compound  system  theory  remark  ν̃_harm [cm⁻¹]  harmonic frequency with H replaced by D [cm⁻¹]
α-cristobalite SiO2(101) with a single-silanol density of 4.9 nm⁻²  band of the O-H stretch of weakly hydrogen-bonded OH bonded to Si (one mode per cell) at the reacting site after the step O-MoCl4* + H2S → O-MoCl3(SH)* + HCl (earlier: MoCl5 binds at O-H and loses Cl as HCl), cell covering 1.6 square nanometres  r2SCAN+rVV10  such values missed their lab check in r2SCAN+rVV10; the product may have lower forms  3685  2684